Computed values

DFT (PBEsol) gives Kᵢ⁰ in monoclinic KGaCr₂O₈ (C2/m) (36-atom cell, μ_i = μ_i(pure element)) a formation enthalpy of -1.93 eV.
DFT-LDA predicts that In_Se⁰ (3-fold site) in rhombohedral YInSe₂ (R3m) (28-atom cell, μ_i = μ_i(pure element)) (remark: doubtful: it includes the strain energy of another functional's geometry) has a formation enthalpy of 3.27 eV.
TM predicts that a neutral Hf vacancy (14-fold site) in Hf3Rh4In (R-3m) (32-atom cell, from the pure elements) (remark: doubtful: it includes the strain energy of another functional's geometry) has a formation enthalpy of 2.97 eV.
DFT (PBEsol) predicts that a neutral La vacancy (9-fold site) in La8Ge5Sb (I-4) (28-atom cell, from the pure elements) has a formation enthalpy of 2.75 eV.
BLYP gives Pd_Bi⁰ in tetragonal Pd₉AgBi₂ (P4/mmm) (24-atom cell, μ_i = μ_i(pure element)) (remark: doubtful: it includes the strain energy of another functional's geometry) a formation enthalpy of -0.03 eV.
PET-MAD-S 1.6 (machine-learned potential) predicts that V_La⁰ (12-fold site) in monoclinic La₂Zn₂Al₃ (P2₁/m) (28-atom cell, μ_i = μ_i(pure element)) has a formation enthalpy of 3.78 eV.
r2SCAN meta-GGA gives V_Pt⁰ in orthorhombic MgPtPdAg (Pmmm) (32-atom cell, μ_i = μ_i(pure element)) a formation enthalpy of 1.42 eV.
r2SCAN meta-GGA predicts that a neutral Ru vacancy in TiTaRuAl5 (P4/mmm) (32-atom cell, from the pure elements) has a formation enthalpy of 1.32 eV.
r2SCAN meta-GGA gives V_Se⁰ (site 1 of 4) in monoclinic NaCr₅Se₈ (C2/m) (28-atom cell, μ_i = μ_i(pure element)) a formation enthalpy of 2.53 eV.
DFT (PBEsol) predicts that a neutral Ru vacancy in Y2Ru3Cu (R-3m) (24-atom cell, from the pure elements) has a formation enthalpy of 1.58 eV.
HSE06 hybrid DFT gives V_Rh⁰ in tetragonal Ir₂RhAl₃ (P4/mmm) (24-atom cell, μ_i = μ_i(pure element)) (remark: doubtful: it includes the strain energy of another functional's geometry) a formation enthalpy of 2.67 eV.
MACE-MPA-0+D3(BJ) (machine-learned potential) gives As_Nb⁰ (site 3 of 5) in triclinic TaNb₅As₂P₄ (P1) (48-atom cell, μ_i = μ_i(pure element)) a formation enthalpy of 3.12 eV.
r2SCAN meta-GGA gives Ti_La⁰ in tetragonal LaTi₂Rh₂ (I4/mmm) (25-atom cell, μ_i = μ_i(pure element)) (remark: doubtful: a missing or small moment may come from starting with too little spin, or none) a formation enthalpy of 2.09 eV.
DFT (PBEsol) predicts that Hᵢ⁰ in tetragonal Y₃Al₂ (P4/mbm) (30-atom simulation cell, Al-rich chemical potentials) has a formation enthalpy of -1.03 eV.
HSE06 hybrid DFT predicts that Cu_Ru⁰ (site 1 of 3) in monoclinic Ti₄TaRu₃Cu₂ (Cm) (30-atom cell, μ_i = μ_i(pure element)) (remark: doubtful: it includes the strain energy of another functional's geometry) has a formation enthalpy of 1.78 eV.
DFT (PBEsol) gives Heᵢ⁰ in hexagonal V₄GeSiN₂ (P6̄m2) (32-atom cell, μ_i = μ_i(pure element)) a formation enthalpy of 4.59 eV.
DFT (PBEsol) gives V_Zn⁰ (site 3 of 4) in monoclinic Sr₃Zn₁₁ (C2/m) (28-atom simulation cell, Sr-rich chemical potentials) a formation enthalpy of 0.49 eV.
r2SCAN+rVV10 gives V_O⁰ (site 1 of 3) in monoclinic FeTeO₃F (P2₁/c) (48-atom cell, μ_i = μ_i(pure element)) (remark: not the ground state; doubtful: it includes the strain energy of another functional's geometry) a formation enthalpy of 3.48 eV.
HSE06 hybrid DFT gives Sb_In⁰ (site 6 of 6) in monoclinic In₆P₂AsSb₃ (Pm) (24-atom cell, μ_i = μ_i(pure element)) (remark: doubtful: it includes the strain energy of another functional's geometry) a formation enthalpy of 1.76 eV.
mBEEF gives V_Al⁰ in Heusler ScAu₂Al (32-atom cell, μ_i = μ_i(pure element)) (remark: doubtful: it includes the strain energy of another functional's geometry) a formation enthalpy of 1.99 eV.
LAK predicts that Cuᵢ⁰ in monoclinic Pb₅STe₄ (C2/m) (30-atom cell, μ_i = μ_i(pure element)) (remark: doubtful: it includes the strain energy of another functional's geometry) has a formation enthalpy of 1.48 eV.
r2SCAN+rVV10 gives P_Sb⁰ (next to 3 Al and 1 In) in monoclinic In₂Al₅P₄Sb₃ (Cm) (70-atom cell, μ_i = μ_i(pure element)) a formation enthalpy of -0.82 eV.
PET-OMat-S (machine-learned potential) gives a neutral Sn vacancy (10-fold site) in Yb5Sn3 (I4/mcm) (32-atom cell, Sn-rich) (remark: doubtful: it relaxed to a cell whose proportions differ from the given one's by over 8%) a formation enthalpy of 3.65 eV.
DFT (PBEsol) predicts that In_Te⁰ in monoclinic AgCuIn₂Se₂Te₂ (C2) (32-atom cell, μ_i = μ_i(pure element)) has a formation enthalpy of 1.41 eV.
DFT (PBEsol) gives V_N⁰ in triclinic Ti₆CN₂O₃ (P1̄) (36-atom cell, μ_i = μ_i(pure element)) (remark: doubtful: it relaxed to a cell whose proportions differ from the given one's by over 8%) a formation enthalpy of 3.96 eV.
PBEsol+D3(BJ) predicts that Hᵢ⁰ in monoclinic strontium stannate (SrSnO₃) (P2₁/m) (30-atom cell, μ_i = μ_i(pure element)) (remark: doubtful: it includes the strain energy of another functional's geometry) has a formation enthalpy of 0.35 eV.
r2SCAN meta-GGA gives Zr_Hf⁰ (site 4 of 4) in trigonal Hf₄ZrS₈Te₂ (P3m1) (45-atom cell, μ_i = μ_i(pure element)) (remark: doubtful: it includes the strain energy of another functional's geometry) a formation enthalpy of -0.11 eV.
r2SCAN+SOC predicts that Nᵢ⁰ in tetragonal ZrTi₃Ge₂ (I4mm) (30-atom cell, μ_i = μ_i(pure element)) (remark: doubtful: it includes the strain energy of another functional's geometry) has a formation enthalpy of -0.87 eV.
DFT-LDA gives a neutral Sb-on-Se antisite (next to 1 Al and 2 Sb) in AlSbSe4 (C2/m) (36-atom cell, from the pure elements) (remark: doubtful: it includes the strain energy of another functional's geometry) a formation enthalpy of -0.83 eV.
vdW-DF-cx gives a neutral Pt vacancy (5-fold site) in La2RuPt3As4 (P-4m2) (30-atom cell, from the pure elements) (remark: doubtful: it includes the strain energy of another functional's geometry) a formation enthalpy of 1.13 eV.
DFT-LDA gives a neutral Zr vacancy in Ba2ZrPdO6 (Fm-3m) (40-atom cell, from the pure elements) (remark: doubtful: it includes the strain energy of another functional's geometry) a formation enthalpy of 14.44 eV.
r2SCAN meta-GGA predicts that a neutral Cu vacancy (12-fold site) in YCu3Ga2 (P63/mmc) (36-atom cell, from the pure elements) has a formation enthalpy of 1.25 eV.